With r²SCAN, we obtain for Ba-substituted polar orthorhombic ZrO$_2$ with Ba on 3.12% of cation sites and 1.56% of the O sites vacant to compensate it ((001) film at 0% biaxial strain, one quasi-random Zr31BaO63 cell, uniform polarization reversal with the polar and spacer layers swapping roles) (remark: the same calculation in r2SCAN+rVV10 missed its lab check; real films switch at far lower fields) an E$_c$ (intrinsic, max. path slope, forward) of 9.3 MV/cm and an intrinsic coercive field from the maximum slope of the switching path, backward of 7.0 MV/cm. Calculations on polar orthorhombic (Pca21) Hf$_{0.5}$Zr$_{0.5}$O$_2$ with Ti on 6.25% of the cation sites ((001) film at -1% biaxial strain, one quasi-random Hf15Zr15Ti2O64 cell, uniform polarization reversal through the tetragonal structure) with r2SCAN+rVV10 (remark: this method missed its lab check; real films switch at far lower fields) yield an E$_c$ (intrinsic, max. path slope, forward) of 12.0 MV/cm and an intrinsic coercive field from the maximum slope of the switching path, backward of 17.0 MV/cm. Calculations on HfO$_2$ doped with 12.5% V (cation-site basis) in the polar orthorhombic Pca2_1 phase, with 3.12% cation vacancies (cation-site basis) as charge compensation (stress-free, one quasi-random Hf27V4O64 cell, uniform polarization reversal with the polar and spacer layers swapping roles) with r²SCAN (remark: the same calculation in r2SCAN+rVV10 missed its lab check; real films switch at far lower fields) yield an E$_c$ (intrinsic, max. path slope, forward) of 8.9 MV/cm and an intrinsic coercive field from the maximum slope of the switching path, backward of 7.4 MV/cm. With r2SCAN+rVV10, we obtain for Sr-substituted polar orthorhombic ZrO$_2$ with Sr on 3.12% of cation sites and 1.56% of the O sites vacant to compensate it ((111) film at -3% biaxial strain, one quasi-random Zr31SrO63 cell, uniform polarization reversal with oxygen crossing the cation planes, through Pbcm) (remark: this method missed its lab check; real films switch at far lower fields) an E$_c$ (intrinsic, max. path slope, forward) of 12.4 MV/cm and an intrinsic coercive field from the maximum slope of the switching path, backward of 15.2 MV/cm. With LDA, we obtain for ZrO$_2$ (polar orthorhombic, No. 29) doped with In and Ta on 6.25% and 6.25% of the cation sites respectively (stress-free, one quasi-random Zr28In2Ta2O64 cell, uniform polarization reversal through the tetragonal structure) (remark: the same calculation in r2SCAN+rVV10 missed its lab check; real films switch at far lower fields) an E$_c$ (intrinsic, max. path slope, forward) of 10.5 MV/cm and an intrinsic coercive field from the maximum slope of the switching path, backward of 11.6 MV/cm. Calculations on wurtzite GaN with Sc on 41.7% of the cation sites, with the dopants confined to every second basal plane (stress-free, Ga28Sc20N48 cell, uniform polarization reversal through the layered hexagonal structure) with LDA (remark: the same calculation in r2SCAN+rVV10 missed its lab check; real films switch at far lower fields) yield an E$_c$ (intrinsic, max. path slope, forward) of 16.5 MV/cm and an intrinsic coercive field from the maximum slope of the switching path, backward of 16.5 MV/cm. Calculations on polar orthorhombic (Pca21) Hf$_{0.5}$Zr$_{0.5}$O$_2$ with Ce on 18.8% of the cation sites (stress-free, one quasi-random Hf13Zr13Ce6O64 cell, uniform polarization reversal with the polar and spacer layers swapping roles) with PBEsol (remark: the same calculation in r2SCAN+rVV10 missed its lab check; real films switch at far lower fields) yield an E$_c$ (intrinsic, max. path slope, forward) of 6.1 MV/cm and an intrinsic coercive field from the maximum slope of the switching path, backward of 6.5 MV/cm. With r2SCAN+rVV10, we obtain for polar orthorhombic (Pca21) HfO2 with Co on 6.25% of the cation sites and compensating vacancies on 3.12% of the O sites (stress-free, one quasi-random Hf30Co2O62 cell, uniform polarization reversal with the polar and spacer layers swapping roles) (remark: this method missed its lab check; real films switch at far lower fields) an E$_c$ (intrinsic, max. path slope, forward) of 13.6 MV/cm and an intrinsic coercive field from the maximum slope of the switching path, backward of 9.5 MV/cm. Calculations on polar orthorhombic (Pca21) Hf0.5Zr0.5O2 with La on 3.12% of the cation sites, Sc on 3.12% of the cation sites and compensating vacancies on 1.56% of the O sites (stress-free, one quasi-random Hf15Zr15LaScO63 cell, uniform polarization reversal with the polar and spacer layers swapping roles) with PBEsol (remark: the same calculation in r2SCAN+rVV10 missed its lab check; another path to the same state is lower; real films switch at far lower fields) yield an E$_c$ (intrinsic, max. path slope, forward) of 16.2 MV/cm and an intrinsic coercive field from the maximum slope of the switching path, backward of 13.5 MV/cm. Calculations on wurtzite AlN alloyed with Mg and Ti at 8.33% and 8.33% of the cation sites, respectively ((0001) film at 0% biaxial strain, one quasi-random Al40Mg4Ti4N48 cell, uniform polarization reversal through the layered hexagonal structure) with r2SCAN+rVV10 (remark: this method missed its lab check; real films switch at far lower fields) yield an E$_c$ (intrinsic, max. path slope, forward) of 30.4 MV/cm and an intrinsic coercive field from the maximum slope of the switching path, backward of 29.1 MV/cm. With LDA, we obtain for wurtzite AlN alloyed with Ca and Si at 8.33% and 8.33% of the cation sites, respectively ((0001) film at -1% biaxial strain, one quasi-random Al40Ca4Si4N48 cell, uniform polarization reversal through the layered hexagonal structure) (remark: the same calculation in r2SCAN+rVV10 missed its lab check; real films switch at far lower fields) an E$_c$ (intrinsic, max. path slope, forward) of 43.6 MV/cm and an intrinsic coercive field from the maximum slope of the switching path, backward of 44.1 MV/cm. Calculations on orthorhombic Pca2₁ ZrO$_2$ ((001) film at +3% biaxial strain, uniform polarization reversal with oxygen crossing the cation planes, through Pbcm) with r2SCAN+rVV10 (remark: this method missed its lab check; real films switch at far lower fields) yield an E$_c$ (intrinsic, max. path slope, forward) of 13.3 MV/cm and an intrinsic coercive field from the maximum slope of the switching path, backward of 13.3 MV/cm. With LDA, we obtain for wurtzite Al$_{0.67}$Sc$_{0.33}$N containing 2.08 at.% yttrium relative to total cations (stress-free, one quasi-random Al31Sc16YN48 cell, uniform polarization reversal through the layered hexagonal structure) (remark: the same calculation in r2SCAN+rVV10 missed its lab check; real films switch at far lower fields) an E$_c$ (intrinsic, max. path slope, forward) of 8.3 MV/cm and an intrinsic coercive field from the maximum slope of the switching path, backward of 8.7 MV/cm. Calculations on polar orthorhombic (Pca21) HfO$_2$ with Sn on 3.12% of the cation sites (stress-free, one quasi-random Hf31SnO64 cell, uniform polarization reversal with oxygen crossing the cation planes, through Pbcm) with PBEsol (remark: the same calculation in r2SCAN+rVV10 missed its lab check; real films switch at far lower fields) yield an E$_c$ (intrinsic, max. path slope, forward) of 17.6 MV/cm and an intrinsic coercive field from the maximum slope of the switching path, backward of 17.6 MV/cm. Calculations on orthorhombic Pca2₁ HfO$_2$ ((011) film at -1% biaxial strain, uniform polarization reversal through the tetragonal structure) with LDA (remark: the same calculation in r2SCAN+rVV10 missed its lab check; real films switch at far lower fields) yield an E$_c$ (intrinsic, max. path slope, forward) of 18.9 MV/cm and an intrinsic coercive field from the maximum slope of the switching path, backward of 18.8 MV/cm. Calculations on Pb-substituted polar orthorhombic Hf$_{0.5}$Zr$_{0.5}$O$_2$ with Pb on 3.12% of cation sites and 1.56% of the O sites vacant to compensate it (stress-free, one quasi-random Zr16Hf15PbO63 cell, uniform polarization reversal with oxygen crossing the cation planes, through Pbcm) with r²SCAN (remark: the same calculation in r2SCAN+rVV10 missed its lab check; real films switch at far lower fields) yield an E$_c$ (intrinsic, max. path slope, forward) of 15.8 MV/cm and an intrinsic coercive field from the maximum slope of the switching path, backward of 15.7 MV/cm. Calculations on wurtzite GaN with Y on 16.7% of the cation sites ((0001) film at +1% biaxial strain, one quasi-random Ga40Y8N48 cell, uniform polarization reversal through the layered hexagonal structure) with r2SCAN+rVV10 (remark: this method missed its lab check; real films switch at far lower fields) yield an E$_c$ (intrinsic, max. path slope, forward) of 34.0 MV/cm and an intrinsic coercive field from the maximum slope of the switching path, backward of 34.1 MV/cm. With PBEsol, we obtain for Hf$_{0.5}$Zr$_{0.5}$O$_2$ doped with 12.5% Nb (cation-site basis) in the polar orthorhombic Pca2_1 phase, with 3.12% cation vacancies (cation-site basis) as charge compensation (stress-free, one quasi-random Zr14Hf13Nb4O64 cell, uniform polarization reversal through the tetragonal structure) (remark: the same calculation in r2SCAN+rVV10 missed its lab check; the tetragonal structure is no minimum here, so the path may pass by others; real films switch at far lower fields) an E$_c$ (intrinsic, max. path slope, forward) of 11.8 MV/cm and an intrinsic coercive field from the maximum slope of the switching path, backward of 9.5 MV/cm. Calculations on wurtzite Al$_{0.75}$Sc$_{0.25}$N containing 12.5 at.% lutetium relative to total cations (stress-free, one quasi-random Al30Sc12Lu6N48 cell, uniform polarization reversal through the layered hexagonal structure) with LDA (remark: the same calculation in r2SCAN+rVV10 missed its lab check; real films switch at far lower fields) yield an E$_c$ (intrinsic, max. path slope, forward) of 9.3 MV/cm and an intrinsic coercive field from the maximum slope of the switching path, backward of 9.0 MV/cm. Calculations on polar orthorhombic (Pca21) HfO2 with Ce on 6.25% of the cation sites ((111) film at -3% biaxial strain, one quasi-random Hf30Ce2O64 cell, uniform polarization reversal with oxygen crossing the cation planes, through Pbcm) with PBEsol (remark: the same calculation in r2SCAN+rVV10 missed its lab check; real films switch at far lower fields) yield an E$_c$ (intrinsic, max. path slope, forward) of 18.3 MV/cm and an intrinsic coercive field from the maximum slope of the switching path, backward of 16.3 MV/cm. With r²SCAN, we obtain for polar orthorhombic (Pca21) Hf0.5Zr0.5O2 with Sn on 6.25% of the cation sites and uncompensated vacancies on 1.56% of the O sites (stress-free, one quasi-random Hf15Zr15Sn2O63 cell, uniform polarization reversal through the tetragonal structure) (remark: the same calculation in r2SCAN+rVV10 missed its lab check; real films switch at far lower fields) an E$_c$ (intrinsic, max. path slope, forward) of 11.5 MV/cm and an intrinsic coercive field from the maximum slope of the switching path, backward of 8.9 MV/cm. Calculations on polar orthorhombic (Pca21) HfO2 with Ca on 3.12% of the cation sites and compensating vacancies on 1.56% of the O sites ((111) film at +3% biaxial strain, one quasi-random Hf31CaO63 cell, uniform polarization reversal through the tetragonal structure) with PBEsol (remark: the same calculation in r2SCAN+rVV10 missed its lab check; the tetragonal structure is no minimum here, so the path may pass by others; real films switch at far lower fields) yield an E$_c$ (intrinsic, max. path slope, forward) of 7.8 MV/cm and an intrinsic coercive field from the maximum slope of the switching path, backward of 12.1 MV/cm. With PBEsol, we obtain for polar orthorhombic (Pca21) HfO$_2$ with Ti on 6.25% of the cation sites (stress-free, one quasi-random Hf30Ti2O64 cell, uniform polarization reversal with the polar and spacer layers swapping roles) (remark: the same calculation in r2SCAN+rVV10 missed its lab check; real films switch at far lower fields) an E$_c$ (intrinsic, max. path slope, forward) of 13.1 MV/cm and an intrinsic coercive field from the maximum slope of the switching path, backward of 13.1 MV/cm. Calculations on wurtzite AlN alloyed with Zn and Hf at 25% and 25% of the cation sites, respectively (stress-free, one quasi-random Al24Zn12Hf12N48 cell, uniform polarization reversal through the layered hexagonal structure) with LDA (remark: the same calculation in r2SCAN+rVV10 missed its lab check; real films switch at far lower fields) yield an E$_c$ (intrinsic, max. path slope, forward) of 11.7 MV/cm and an intrinsic coercive field from the maximum slope of the switching path, backward of 12.7 MV/cm. Calculations on wurtzite GaN alloyed with Mg and Zr at 25% and 25% of the cation sites, respectively (stress-free, one quasi-random Ga24Mg12Zr12N48 cell, uniform polarization reversal through the layered hexagonal structure) with PBEsol (remark: the same calculation in r2SCAN+rVV10 missed its lab check; real films switch at far lower fields) yield an E$_c$ (intrinsic, max. path slope, forward) of 10.5 MV/cm and an intrinsic coercive field from the maximum slope of the switching path, backward of 11.4 MV/cm. With r2SCAN+rVV10, we obtain for wurtzite Al0.83Sc0.17N with Ga on 33.3% of the cation sites (stress-free, one quasi-random Al24Ga16Sc8N48 cell, uniform polarization reversal through the layered hexagonal structure) (remark: this method missed its lab check; real films switch at far lower fields) an E$_c$ (intrinsic, max. path slope, forward) of 28.2 MV/cm and an intrinsic coercive field from the maximum slope of the switching path, backward of 28.0 MV/cm. With r²SCAN, we obtain for wurtzite AlN containing 33.3 at.% gallium relative to total cations (stress-free, one quasi-random Al32Ga16N48 cell, uniform polarization reversal through the layered hexagonal structure) (remark: the same calculation in r2SCAN+rVV10 missed its lab check; real films switch at far lower fields) an E$_c$ (intrinsic, max. path slope, forward) of 40.5 MV/cm and an intrinsic coercive field from the maximum slope of the switching path, backward of 40.5 MV/cm. With PBEsol, we obtain for anion-doped polar o-HfO$_2$ with 6.25% of the anion sites occupied by N and 3.12% of the O sites vacant as charge compensation (stress-free, Hf32O58N4 cell, uniform polarization reversal with the polar and spacer layers swapping roles) (remark: the same calculation in r2SCAN+rVV10 missed its lab check; real films switch at far lower fields) an E$_c$ (intrinsic, max. path slope, forward) of 8.9 MV/cm and an intrinsic coercive field from the maximum slope of the switching path, backward of 7.1 MV/cm. Calculations on orthorhombic Pca2_1 HfO$_2$ with Gd and Ti on 6.25% and 3.12% of the cation sites and compensating V_O on 1.56% of the O sites (stress-free, one quasi-random Hf29Gd2TiO63 cell, uniform polarization reversal with oxygen crossing the cation planes, through Pbcm) with r²SCAN (remark: the same calculation in r2SCAN+rVV10 missed its lab check; real films switch at far lower fields) yield an E$_c$ (intrinsic, max. path slope, forward) of 17.2 MV/cm and an intrinsic coercive field from the maximum slope of the switching path, backward of 19.7 MV/cm. With r2SCAN+rVV10, we obtain for polar orthorhombic (Pca21) ZrO$_2$ with Ti on 6.25% of the cation sites ((111) film at -3% biaxial strain, one quasi-random Zr30Ti2O64 cell, uniform polarization reversal with oxygen crossing the cation planes, through Pbcm) (remark: this method missed its lab check; real films switch at far lower fields) an E$_c$ (intrinsic, max. path slope, forward) of 11.0 MV/cm and an intrinsic coercive field from the maximum slope of the switching path, backward of 10.4 MV/cm. Calculations on wurtzite AlN containing 8.33 at.% lanthanum relative to total cations ((0001) film at +2% biaxial strain, one quasi-random Al44La4N48 cell, uniform polarization reversal through the layered hexagonal structure) with r2SCAN+rVV10 (remark: this method missed its lab check; real films switch at far lower fields) yield an E$_c$ (intrinsic, max. path slope, forward) of 28.0 MV/cm and an intrinsic coercive field from the maximum slope of the switching path, backward of 27.5 MV/cm. Calculations on wurtzite AlN:O with 6.25% anion-site substitution and 2.08% of cation sites vacant for charge compensation (stress-free, Al47N45O3 cell, uniform polarization reversal through the layered hexagonal structure) with PBEsol (remark: the same calculation in r2SCAN+rVV10 missed its lab check; real films switch at far lower fields) yield an E$_c$ (intrinsic, max. path slope, forward) of 26.5 MV/cm and an intrinsic coercive field from the maximum slope of the switching path, backward of 26.5 MV/cm.